DFT results

1. BaSrPt2Sn6 (Amm2): hybrid DFT (HSE06) calculated energy band gap 0.0 eV
2. monoclinic Al<sub>2</sub>Hg<sub>2</sub>SeTe<sub>3</sub> (C2, no. 5): hybrid DFT (HSE06) calculated energy band gap 0.0 eV
3. trigonal Al<sub>6</sub>In<sub>2</sub>As<sub>7</sub>P (P3m1, no. 156): DFT-PBEsol calculated energy band gap 0.9 eV
4. beta-SnS (Cmcm), +2% biaxial strain in the (010) plane: GW (G₀W₀@r²SCAN) calculated energy band gap 1.2 eV; vs expt.: unstrained SnS (orthorhombic): band gap 1.09 eV (indirect, bulk)
5. BeMg3S4 (P-43m): DFT (LDA) calculated energy band gap 3.5 eV
6. orthorhombic Pb<sub>3</sub>Sn<sub>3</sub>C<sub>4</sub>Ge<sub>2</sub> (Pmm2, no. 25), -2% [100] uniaxial strain: hybrid DFT (HSE06) calculated energy band gap 0.0 eV
7. orthorhombic SnCu<sub>2</sub>BaS<sub>4</sub> (I222, no. 23), under 4 GPa pressure: DFT (LDA) calculated energy band gap 0.5 eV; vs expt.: SnCu2BaS4 (phase not stated) at ambient pressure: band gap 2.0 eV (approximate experimental value)
8. tetragonal Zn<sub>2</sub>Pt<sub>2</sub>Sc (P4/mmm, no. 123), at the lattice parameters of LaPt<sub>2</sub>Zn<sub>2</sub>: optPBE-vdW calculated energy band gap 0.0 eV
9. monoclinic C<sub>2</sub>I<sub>4</sub>O<sub>2</sub>Pt<sub>2</sub> (C2/c, no. 15): rVV10 calculated energy band gap 1.4 eV
10. 1T-PdSe<sub>2</sub> (P-3m1, no. 164): optB88-vdW calculated energy band gap 0.0 eV; vs expt.: PdSe2 (Pbca): band gap 0.4 eV (thermal gap)
11. Ti6O (P-31m), +1% uniaxial strain along [0001]: optB86b-vdW calculated energy band gap 0.0 eV
12. triclinic Al<sub>4</sub>NiTi (P-1, no. 2): hybrid DFT (HSE06) calculated energy band gap 0.0 eV